{"formula": "layered hexagonal GaN alloyed with Yb (16.7% of the cation sublattice), flat layers imposed", "case": "stress-free, one quasi-random Ga40Yb8N48 cell", "xc": "r²SCAN+rVV10", "effective coordination of Ga atoms": 3.6, "average bond length of Ga [Å]": 1.965, "effective coordination of Yb atoms": 4.7, "average bond length of Yb [Å]": 2.206, "effective coordination of N atoms": 3.6, "average bond length of N [Å]": 1.992}
{"formula": "layered hexagonal (held flat) GaN with Zn on 4.17% of the cation sites and Ta on 2.08% of the cation sites", "case": "stress-free, one quasi-random Ga45Zn2TaN48 cell", "xc": "r²SCAN+rVV10", "effective coordination of Ga atoms": 3.5, "average bond length of Ga [Å]": 1.937, "effective coordination of Zn atoms": 3.2, "average bond length of Zn [Å]": 1.980, "effective coordination of Ta atoms": 4.1, "average bond length of Ta [Å]": 1.975}
{"formula": "rock-salt GaN co-doped with 8.33 at.% Zn and 4.17 at.% Nb (cation basis)", "case": "stress-free, one quasi-random Ga42Zn4Nb2N48 cell", "xc": "r²SCAN+rVV10", "effective coordination of Ga atoms": 5.9, "average bond length of Ga [Å]": 2.106, "effective coordination of Nb atoms": 5.6, "average bond length of Nb [Å]": 2.087, "effective coordination of Zn atoms": 5.9, "average bond length of Zn [Å]": 2.189}
{"formula": "layered hexagonal (held flat) GaN with Sc on 8.33% of the cation sites", "case": "stress-free, one quasi-random Ga44Sc4N48 cell", "xc": "r²SCAN+rVV10", "effective coordination of Ga atoms": 3.6, "average bond length of Ga [Å]": 1.951, "effective coordination of Sc atoms": 4.5, "average bond length of Sc [Å]": 2.105, "effective coordination of N atoms": 3.6, "average bond length of N [Å]": 1.961}
{"formula": "layered hexagonal GaN alloyed with Gd (33.3% of the cation sublattice), flat layers imposed", "case": "stress-free, one quasi-random Ga32Gd16N48 cell", "xc": "r²SCAN+rVV10", "effective coordination of Ga atoms": 3.6, "average bond length of Ga [Å]": 1.976, "effective coordination of Gd atoms": 4.5, "average bond length of Gd [Å]": 2.292, "effective coordination of N atoms": 3.3, "average bond length of N [Å]": 2.031}
{"formula": "wurtzite GaN with Zn on 8.33% of the cation sites and Hf on 8.33% of the cation sites", "case": "(0001) film at -2% biaxial strain, one quasi-random Ga40Zn4Hf4N48 cell", "xc": "r²SCAN+rVV10", "effective coordination of Ga atoms": 4.0, "average bond length of Ga [Å]": 1.930, "effective coordination of Zn atoms": 4.0, "average bond length of Zn [Å]": 2.009, "effective coordination of Hf atoms": 4.0, "average bond length of Hf [Å]": 2.024}
{"formula": "wurtzite GaN alloyed with La at 8.33% of the cation sites", "case": "stress-free, one quasi-random Ga44La4N48 cell", "xc": "r²SCAN+rVV10", "effective coordination of Ga atoms": 4.0, "average bond length of Ga [Å]": 1.956, "effective coordination of La atoms": 4.1, "average bond length of La [Å]": 2.326, "effective coordination of N atoms": 3.8, "average bond length of N [Å]": 1.961}
{"formula": "vacancy-compensated Ga-doped HfO2 (monoclinic, P21/c) with 18.8% Ga on cation sites and 4.69% vacancies on O sites", "case": "stress-free, one quasi-random Hf26Ga6O61 cell", "xc": "r²SCAN+rVV10", "effective coordination of Ga atoms": 4.9, "average bond length of Ga [Å]": 1.950, "effective coordination of Hf atoms": 6.4, "average bond length of Hf [Å]": 2.111, "effective coordination of O atoms": 3.2, "average bond length of O [Å]": 2.081}
{"formula": "wurtzite GaN with Ca on 16.7% of the cation sites and Ti on 16.7% of the cation sites", "case": "(0001) film at -2% biaxial strain, one quasi-random Ga32Ca8Ti8N48 cell", "xc": "r²SCAN+rVV10", "effective coordination of Ga atoms": 3.9, "average bond length of Ga [Å]": 1.941, "effective coordination of Ca atoms": 4.0, "average bond length of Ca [Å]": 2.258, "effective coordination of Ti atoms": 3.9, "average bond length of Ti [Å]": 1.914}
{"formula": "tetragonal (P42/nmc) Hf0.5Zr0.5O2 with Y on 6.25% of the cation sites, Ga on 6.25% of the cation sites and compensating vacancies on 3.12% of the O sites", "case": "stress-free, one quasi-random Hf14Zr14Y2Ga2O62 cell", "xc": "r²SCAN+rVV10", "effective coordination of Ga atoms": 4.0, "average bond length of Ga [Å]": 1.890, "effective coordination of O atoms": 3.2, "average bond length of O [Å]": 2.128}
{"formula": "wurtzite GaN alloyed with Nd at 8.33% of the cation sites", "case": "stress-free, one quasi-random Ga44Nd4N48 cell", "xc": "r²SCAN+rVV10", "effective coordination of Ga atoms": 4.0, "average bond length of Ga [Å]": 1.954, "effective coordination of Nd atoms": 4.0, "average bond length of Nd [Å]": 2.282, "effective coordination of N atoms": 3.8, "average bond length of N [Å]": 1.961}
{"formula": "antipolar Pbca phase of ZrO2 with Ga substituted on 6.25% of the cation sites and 1.56% of the O sites vacant for charge compensation", "case": "stress-free, one quasi-random Zr30Ga2O63 cell", "xc": "r²SCAN+rVV10", "effective coordination of Ga atoms": 5.0, "average bond length of Ga [Å]": 1.983, "effective coordination of Zr atoms": 6.7, "average bond length of Zr [Å]": 2.145, "effective coordination of O atoms": 3.4, "average bond length of O [Å]": 2.133}
{"formula": "wurtzite GaN alloyed with Sc at 45.8% of the cation sites", "case": "stress-free, one quasi-random Ga26Sc22N48 cell", "xc": "r²SCAN+rVV10", "effective coordination of Ga atoms": 4.0, "average bond length of Ga [Å]": 1.967, "effective coordination of Sc atoms": 4.0, "average bond length of Sc [Å]": 2.080, "effective coordination of N atoms": 3.9, "average bond length of N [Å]": 2.011}
{"formula": "wurtzite GaN with Gd on 16.7% of the cation sites", "case": "(0001) film at -1% biaxial strain, one quasi-random Ga40Gd8N48 cell", "xc": "r²SCAN+rVV10", "effective coordination of Ga atoms": 4.0, "average bond length of Ga [Å]": 1.952, "effective coordination of Gd atoms": 4.0, "average bond length of Gd [Å]": 2.235, "effective coordination of N atoms": 3.7, "average bond length of N [Å]": 1.970}
{"formula": "wurtzite GaN alloyed with Dy at 25% of the cation sites", "case": "stress-free, one quasi-random Ga36Dy12N48 cell", "xc": "r²SCAN+rVV10", "effective coordination of Ga atoms": 4.0, "average bond length of Ga [Å]": 1.965, "effective coordination of Dy atoms": 4.0, "average bond length of Dy [Å]": 2.231, "effective coordination of N atoms": 3.7, "average bond length of N [Å]": 1.998}
{"formula": "rock-salt Ga0.75Sc0.25N doped with 8.33 at.% La (cation basis)", "case": "stress-free, one quasi-random Ga32Sc12La4N48 cell", "xc": "r²SCAN+rVV10", "effective coordination of Ga atoms": 4.4, "average bond length of Ga [Å]": 2.044, "effective coordination of Sc atoms": 5.3, "average bond length of Sc [Å]": 2.208, "effective coordination of La atoms": 5.5, "average bond length of La [Å]": 2.463}
{"formula": "polar Pca2₁ phase of Hf0.5Zr0.5O2 with 6.25 cat.% Ga and compensating vacancies on 1.56% of O sites", "case": "(001) film at -1% biaxial strain, one quasi-random Hf15Zr15Ga2O63 cell", "xc": "r²SCAN+rVV10", "effective coordination of Ga atoms": 5.1, "average bond length of Ga [Å]": 1.968, "effective coordination of Hf atoms": 6.7, "average bond length of Hf [Å]": 2.122, "effective coordination of Zr atoms": 6.6, "average bond length of Zr [Å]": 2.130}
{"formula": "wurtzite GaN alloyed with In at 16.7% of the cation sites", "case": "(0001) film at +3% biaxial strain, one quasi-random Ga40In8N48 cell", "xc": "r²SCAN+rVV10", "effective coordination of Ga atoms": 4.0, "average bond length of Ga [Å]": 1.982, "effective coordination of In atoms": 4.0, "average bond length of In [Å]": 2.151, "effective coordination of N atoms": 3.9, "average bond length of N [Å]": 1.999}
{"formula": "rock salt GaN", "case": "stress-free", "xc": "r²SCAN+rVV10", "effective coordination of Ga atoms": 6.0, "average bond length of Ga [Å]": 2.105, "effective coordination of N atoms": 6.0, "average bond length of N [Å]": 2.105}
{"formula": "layered hexagonal GaN alloyed with B (8.33% of the cation sublattice), flat layers imposed", "case": "clamped to the wurtzite phase's (0001) plane at +1% biaxial strain, one quasi-random Ga44B4N48 cell", "xc": "r²SCAN+rVV10", "effective coordination of Ga atoms": 3.3, "average bond length of Ga [Å]": 1.878, "effective coordination of B atoms": 3.0, "average bond length of B [Å]": 1.492, "effective coordination of N atoms": 2.7, "average bond length of N [Å]": 1.782}
{"formula": "wurtzite GaN with Zn on 8.33% of the cation sites and Ti on 8.33% of the cation sites", "case": "(0001) film at 0% biaxial strain, one quasi-random Ga40Zn4Ti4N48 cell", "xc": "r²SCAN+rVV10", "effective coordination of Ga atoms": 4.0, "average bond length of Ga [Å]": 1.944, "effective coordination of Zn atoms": 4.0, "average bond length of Zn [Å]": 2.022, "effective coordination of Ti atoms": 4.0, "average bond length of Ti [Å]": 1.927}
{"formula": "Ca-substituted wurtzite GaN, 12.5% on cation sites, with 4.17% of N sites vacant to compensate", "case": "stress-free, one quasi-random Ga42Ca6N46 cell", "xc": "r²SCAN+rVV10", "effective coordination of Ga atoms": 3.9, "average bond length of Ga [Å]": 1.949, "effective coordination of Ca atoms": 3.3, "average bond length of Ca [Å]": 2.270, "effective coordination of N atoms": 3.8, "average bond length of N [Å]": 1.960}
{"formula": "layered hexagonal GaN alloyed with Sc (16.7% of the cation sublattice), flat layers imposed", "case": "clamped to the wurtzite phase's (0001) plane at +1% biaxial strain, one quasi-random Ga40Sc8N48 cell", "xc": "r²SCAN+rVV10", "effective coordination of Ga atoms": 3.1, "average bond length of Ga [Å]": 1.874, "effective coordination of Sc atoms": 4.1, "average bond length of Sc [Å]": 2.055, "effective coordination of N atoms": 3.2, "average bond length of N [Å]": 1.895}
{"formula": "layered hexagonal GaN alloyed with La (16.7% of the cation sublattice), flat layers imposed", "case": "clamped to the wurtzite phase's (0001) plane at +3% biaxial strain, one quasi-random Ga40La8N48 cell", "xc": "r²SCAN+rVV10", "effective coordination of Ga atoms": 3.5, "average bond length of Ga [Å]": 1.939, "effective coordination of La atoms": 4.3, "average bond length of La [Å]": 2.363, "effective coordination of N atoms": 3.0, "average bond length of N [Å]": 1.944}